DFT results

| formula | space group | functional | result |
|---|---|---|---|
| C16H13ClO2 | No. 4 | r²SCAN+rVV10 | EFG V_zz (Cl) 34.8 ×10²¹ V/m²; η_Q(Cl) 0.12; modulus of the chlorine nuclear quadrupole coupling e²Qq/h 68.7 MHz; position of the highest-frequency peak in the chlorine NQR spectrum 34.5 MHz |
| Sr4Hf3ZrO12 | No. 2 | r2SCAN | effective hole mass along a direction 12° from the a axis 3.5 m_e; effective mass of holes at 6° to the c-axis 4.2 m_e; m_h* (12° from b*) 4.5 m_e |
| LiThPdGe2 | No. 119 | r2SCAN | mean ε2 over 800–2500 nm (interband only, no Drude term) 23 |
| La4SnPSe2 | No. 10 | r²SCAN+rVV10 | resistivity × MFP, worst axis 31.5 ×10⁻¹⁶ Ω m² |
| Ir2CuGa | Fm-3m | r2SCAN | gallium 4p occupation number per atom 2.4; centre of gravity of the occupied Ga 4p states with respect to the Fermi energy -4.49 eV |
| Ni9GaSb2 | No. 123 | r2SCAN | ε_2^inter(3 eV) 9.1; ε_2^inter(5 eV) 8.9 |
| Rb3NiO3 | No. 12 | r²SCAN+U | hole effective mass along b 3.9 m_e; hole eff. mass (a direction) 9.8 m_e |
| SrCeO3 | No. 62 | r2SCAN | shortest Ce–O distance 2.24 angstrom; shortest Sr–O distance 2.50 angstrom |
| Au3Sb2 | No. 164 | r2SCAN | width of the hyperbolic frequency range 0.00 eV; mean ε2 over 800–2500 nm (interband only, no Drude term) 51 |
| C24H20I2N4O10 | No. 2 | r²SCAN+rVV10 shifted to the HSE06 gap | computed onset energy in excess of the band gap E_g 0.02 eV; lowest photon energy with direct absorption coefficient α_dir ≥ 10 μm⁻¹ 3.43 eV; optical absorption coefficient for vertical transitions at a wavelength of 589 nm 0.00 per μm; maximum theoretical PV efficiency for a 0.5-micrometer-thick absorber (direct absorption only) 14.9 % |
| LaCu2Sn2 | No. 129 | r2SCAN | density of states at the Fermi level 0.36 per eV per atom |
| Fr2RaP2O6 | No. 166 | r²SCAN+SOC | r2SCAN E_g w/ SOC 4.65 eV |
| CaAcMg2 | No. 225 | r2SCAN | mean atomic volume 33.6 Å³/atom |
| SrCa7Co6Fe2O24 | No. 38 | r²SCAN+U | mean atoms-in-molecules (AIM) charge on Sr 1.62 e; mean atoms-in-molecules (AIM) charge on Ca 1.62 e; mean atoms-in-molecules (AIM) charge on Co 1.76 e; mean atoms-in-molecules (AIM) charge on Fe 1.97 e; mean atoms-in-molecules (AIM) charge on O -1.14 e |
| Rb4ScPa3Te8 | R-3m | r²SCAN+rVV10 | mean atomic volume 36.3 Å³/atom |
| Cu2ZnMnS4 | I-42m | r2SCAN | shear modulus 21.3 GPa; tensile modulus 58.5 GPa; transverse contraction ratio 0.37; D_calc 4.20 g/cm^3; bulk modulus 75.8 GPa; universal anisotropy 1.4 |